Within HSE06 + Boltzmann transport with a constant mean free path, Cr3Si-type triniobium aluminide (r2SCAN-relaxed structure) (remark: not checked against measurements; the lattice has imaginary phonons at 295 K in one or more functionals) is found to have a transverse orbital magnetoresistance Δρ/ρ at Bλ = 100 T nm (averaged over three axes) of 4.1 %, a transverse orbital magnetoresistance Δρ/ρ at Bλ = 1000 T nm (averaged over three axes) of 77 %, a longitudinal orbital magnetoresistance Δρ/ρ at Bℓ = 100 T nm, averaged over three axes of 1.5 % and a longitudinal orbital magnetoresistance Δρ/ρ at Bℓ = 1000 T nm, averaged over three axes of 16 %. Within HSE06 on r2SCAN geometries, an In atom (bonded to 6 O; 3.33 Å from the defect) at an O vacancy holding one H (charge +1; as H on metal; the missing O was bonded to 1 In and 2 Ga; nearest metals Ga at 1.8 Å, In at 2.3 Å, Ga at 2.7 Å, In at 3.6 Å and In at 3.6 Å) in amorphous In-Ga-Zn oxide (In:Ga:Zn = 4:1:1) (remark: such values missed their lab check, which had only other elements; a learned potential made the glass; the sign means little, as η is near 1) is found to have an indium-115 quadrupolar coupling C_Q of -130 MHz. the gas-phase dissociative electron attachment e⁻ + RuCp → Ru + Cp⁻ was studied in r2SCAN-D4//ωB97X-D3(BJ) (remark: not checked against measurements; an atom's spin-orbit lowering may be too small), where its minimum energy thermochemically required for the reaction at 0 K equals 1.43 eV. A Zn atom (bonded to 4 O at 1.86 to 2.12 Å) in amorphous In-Ga-Zn oxide (In:Ga:Zn = 4:2:3) (defect-free, quenched sample 4) was studied in DFT-r2SCAN (remark: such values missed their lab check; a learned potential made the glass), where its nuclear quadrupole coupling constant C_Q of ⁶⁷Zn equals -30.1 MHz and its quadrupolar asymmetry equals 0.79. Within ωB97M-V//ωB97X-D3(BJ), gaseous TiH2F⁻ (triplet, anion of: fluorodihydridotitanium) (remark: the singlet is spin-contaminated, so the true gap is probably about twice this) is found to have a singlet–triplet splitting ΔE_ST (singlet minus triplet, no ZPE) of 0.27 eV. Within r2SCAN+rVV10, the etch step (*O)3SiBr + HF(g) → (*O)2SiBrF + *OH (HF breaking the Si-O back bond) on hydroxylated α-cristobalite SiO₂(101) (4.9 OH/nm², single silanols) (lateral cell size: 1.63 nm²) (remark: not checked against measurements) is found to have a pre-reaction adsorption energy (negative = favorable) of -0.64 eV, a product energy minus the sum of the isolated reactant energies of 0.60 eV and a net energy change from non-interacting reactants to product at the preferred site among those tested of -0.45 eV. an O vacancy near the interface of SiO₂ on the (0001) and (000-1) faces of 4H-SiC (depth 2.6 Å in a-SiO₂ from interface 1, on Si-face 4H-SiC (0001), site with 2 Si bonds) was studied in TASK (remark: one site in one model; one charge is only metastable; the carrier is trapped on other atoms nearby; the same calculation in HSE06 missed its lab check), where its (+1/0) charge transition level above the VBM of 4H-SiC equals -0.26 eV. Within DFT-r2SCAN, H in an interstitial position (Hᵢ) in cubic Cu (copper) (space group Fm-3m, cubic) (energetically preferred site, H with 6 neighboring Cu) (remark: rough, from a coarse k-mesh) is found to have a relaxation volume ΔV_rel of 2.9 Å^3. Within rev-vdW-DF2, the reaction Ru(C6H6)(chd)* → Ru(chd)* + C6H6* on Ru/Si-terminated CsCl-type RuSi(110) (chd: 1,3-cyclohexadiene) (remark: this method puts whole depositions too far uphill) is found to have a ΔE_rxn (species adsorbed separately) of -1.46 eV. Within r2SCAN+rVV10, the reaction SiH3* → SiH* + H2(g) (elimination from an adsorbed fragment; the group's H leaves with one of its own H atoms) at the two atoms of one dimer (Si-SiH3 and Si-H) on otherwise H-covered Si(001) with a (2×1) reconstruction (2.36 nm² simulation cell) (remark: not checked against measurements) is found to have an energy change of reaction, final state = separated products of 2.08 eV, an E_rxn, adsorbed final state, no desorption of 2.03 eV and a desorption energy of the gas-phase product of 0.05 eV. The reaction nPrCOOH → C4H7O2* + H* (by C-H scission; nPrCOOH = butanoic acid) on clean ruthenium (0001) surface (lateral cell area 1.01 nm², under 10 Pa of gas) was studied in transition-state theory on optB88-vdW//r2SCAN+rVV10 (remark: r2SCAN+rVV10 missed its lab check on sticking probabilities; assumes that the H is carried off), where its log10 of the net turnover frequency in s⁻¹ at 150 °C, neglecting competing reactions equals 4.4, its log10 of the net turnover frequency in s⁻¹ at 250 °C, neglecting competing reactions equals 4.4, its log10 of the net turnover frequency in s⁻¹ at 350 °C, neglecting competing reactions equals 4.1 and its log10 of the net turnover frequency in s⁻¹ at 450 °C, neglecting competing reactions equals 3.6. Within ωB97M-V//ωB97X-D3(BJ), the gas-phase dissociative ionization e⁻ + Rh(acac)(C2H4) → Rh(acac)⁺ + C2H4 + 2 e⁻ (acac: acetylacetonato) (remark: not checked against measurements) is found to have a minimum energy thermochemically required for the reaction at 0 K of 8.72 eV. Within rev-vdW-DF2//r2SCAN+rVV10, the reaction Hf(NEtMe)4 → HfC12H32N4(H)* (in which the surface's O-H bond parts, with what it took from the surface in brackets; Hf(NEtMe)4 = tetrakis(ethylmethylamido)hafnium) at a full inhibitor layer of bis(dimethylamino)dimethylsilane (bound by SiMe2(NMe2)2 + H* → SiC4H12N* + C2H7N; 1.7 per nm²), less one molecule per cell, on a-HfO₂ with a surface OH coverage of 6.7 per nm² (1.19 nm² periodic slab model) (remark: not checked against measurements; one patch of a glass that a learned potential made) is found to have an apparent activation energy relative to the separated reactants of -1.20 eV and a transition-state destabilization by the inhibitor (positive if raised), inhibited minus uninhibited surface at their respective best sites of 0.03 eV. Within r2SCAN+rVV10, gallium and tantalum co-doped HfO₂, antipolar orthorhombic phase (Pbca), at 12.5% and 12.5% of cation sites, respectively (stress-free, Hf₂₄Ga₄Ta₄O₆₄ SQS supercell, one configuration) is found to have an effective coordination number of oxygen of 3.4 and an average bond distance of O to its bonded neighbors of 2.105 Å. Within B2GP-PLYP-D3(BJ)//ωB97X-D3(BJ), the gas-phase dissociative ionization e⁻ + SeMe(SH) → SeMe⁺ + SH + 2 e⁻ (remark: not checked against measurements) is found to have a minimum energy thermochemically required for the reaction at 0 K of 11.15 eV. gaseous Zr(C6H6NO)2(NMe2)2 (C6H6NO has SMILES Cc1cccc([O-])n1) (from the crystal with space group P-1, 2 formula units per primitive cell, hypothetical packing copied from the Ti analogue) was studied in rev-vdW-DF2, where its permanent dipole moment equals 3.04 D, its average Zr-O bond distance equals 2.167 Å and its average Zr-N bond distance equals 2.222 Å. An O atom (bonded to 2 In, 1 Ga and 1 Zn; 3.87 Å from the defect) at interstitial H (charge -1; as H on metal; nearest metals In at 1.9 Å, In at 2.0 Å, In at 3.6 Å, In at 3.7 Å and In at 3.7 Å) in low-density a-InGaZnO₄ model with ρ = 5.53 g·cm⁻³ was studied in DFT-r2SCAN (remark: not checked against measurements; a learned potential made the glass; usually not the lowest form at this charge; without the cell's charged background, about 0.2 eV higher per unit of positive charge; with the core hole its sign may differ), where its initial-state O 1s binding energy relative to the average for oxygen in the defect-free film equals -0.87 eV and its initial-state contribution to the O 1s binding energy shift, referenced to the same atom with no defect present equals -0.14 eV. Within RPBE ΔSCF on r2SCAN+rVV10 geometries, a C atom (bonded to 2 O) of gaseous carbon dioxide (CO2) (one molecule in free space) is found to have a C 1s core ionization energy (vacuum-level reference, calibrated using one measured peak) of 297.16 eV and a C 1s binding energy shift relative to C bonded to 4 H in gas-phase CH₄ of 6.32 eV. AlMe3 adsorbed on AlN(10-10), with one NH2 on each top Al and one H on each top N (molecularly adsorbed at 1.08 per nm²) was studied in r2SCAN+rVV10, where its adsorbate net charge from Bader analysis equals 0.01 e and its vacuum-level change caused by the adsorbate equals 1.16 eV. aqueous [In(NH3)(OH)(H2O)4]²⁺ (octahedral, singlet) was studied in B3LYP-D4/C-PCM with no outer waters, where its O–H bond length for the most positively charged H equals 0.973 Å, its E_ZPE equals 390.8 kJ/mol and its coordination number of indium equals 6. Within scalar-relativistic LDA, a free pair of neutral cobalt and technetium atoms (lowest potential curve found, separated-atom asymptote set to zero) (remark: not checked against measurements) is found to have an interatomic potential energy U(r) at r = 1.2 Å of 30.65 eV, an interatomic potential energy U(r) at r = 1.3 Å of 15.35 eV, an interatomic potential energy U(r) at r = 1.4 Å of 6.476 eV, an interatomic potential energy U(r) at r = 1.5 Å of 1.494 eV, an interatomic potential energy U(r) at r = 1.6 Å of -1.426 eV and an interatomic potential energy U(r) at r = 1.8 Å of -4.032 eV. a free-standing Hf₀.₅Zr₀.₅O₂ slab (parent phase: polar orthorhombic Pca21, orientation: (011), cation layers: 8) (polar axis c, Hf and Zr in alternate planes, at -1.5% biaxial strain, bare, faces named by its polarization as cut) was studied in r2SCAN+rVV10 (remark: not checked against measurements; the film left that phase as it relaxed, and what it became depends on the search), where its out-of-plane distance between metal-ion layers 1 and 2, numbered from the positively poled face equals 1.181 Å, its out-of-plane distance between metal-ion layers 2 and 3, numbered from the positively poled face equals 2.496 Å, its out-of-plane distance between metal-ion layers 3 and 4, numbered from the positively poled face equals 1.324 Å, its out-of-plane distance between metal-ion layers 4 and 5, numbered from the positively poled face equals 2.399 Å, its out-of-plane distance between metal-ion layers 5 and 6, numbered from the positively poled face equals 1.325 Å and its out-of-plane distance between metal-ion layers 6 and 7, numbered from the positively poled face equals 2.496 Å. Within CCSD(T)//PBE0-D3(BJ), the gas-phase reaction Al(nPr)Cl2 → AlCl2 + nPr (remark: not checked against measurements) is found to have an enthalpy of bond dissociation at 298 K of 331.8 kJ/mol. Within optB88-vdW//rev-vdW-DF2, splitting of chemisorbed SiHCl₂ into adsorbed SiHCl and a chlorine adatom on Si-terminated Mo₃Si(110) (remark: the same calculation in rev-vdW-DF2 missed its lab check) is found to have an activation energy from the adsorbed reactant of 0.21 eV.